First-principles data

formula  symmetry  case  theory  result
ordered InSe$_{0.5}$S$_{0.5}$  P$\bar{6}$m2  +0.8% biaxial strain in the (0001) plane  PBE+D3  E$_{strain}$ 0.898 meV per atom; mean in-plane stress σ$_∥$ (positive = tensile) 0.632 GPa
ordered Mg$_{0.75}$Cd$_{0.25}$O  Pm$\bar{3}$m  +1% biaxial strain in the (110) plane  WC  E$_{strain}$ 2.120 meV per atom; mean in-plane stress σ$_∥$ (positive = tensile) 3.072 GPa
rock-salt MgS  Fm-3m  +3% biaxial strain in the (001) plane, other dimensions held  GGA-PBE  E$_{strain}$ 16.29 meV per atom; mean in-plane stress σ$_∥$ (positive = tensile) 4.499 GPa
CaHfO$_2$F$_2$  R3m  -2.4% uniaxial strain along [11-20]  LDA  E$_{strain}$ 4.105 meV per atom; uniaxial normal stress (compression negative) -4.557 GPa
beta-NaS  P63/mmc  -0.5% biaxial strain in the (0001) plane  PET-OMat-S (machine-learned potential)  E$_{strain}$ 0.248 meV per atom; mean in-plane stress σ$_∥$ (positive = tensile) -0.354 GPa
GeSe  -  sheet, +2% biaxial strain in its plane  GGA-PBE  E$_{strain}$ 4.715 meV per atom; average in-plane stress (tensile positive) 0.888 N/m
PbSe  -  sheet, +1% uniaxial strain in its plane, at right angles to a shortest lattice vector, other dimensions held  GFN1-xTB (tight binding)  E$_{strain}$ 0.815 meV per atom; 2D uniaxial stress σ (positive in tension) 0.613 N/m
w-AlN  -  +2.25% shear strain between [0001] and [1-100]  AM05  E$_{strain}$ 1.867 meV per atom; stress in shear 2.537 GPa